{"compound": "Al3P2N", "space_group": "Cmc21", "method": "PBEsol+D3(BJ)", "directionally averaged hole effective mass (harmonic mean) [m_e]": 0.599}